DFT results

H4MgO2Cl2 in C2/m | PBE | mean distance from the Mg site to its 2 nearest neighbours: 2.044 Å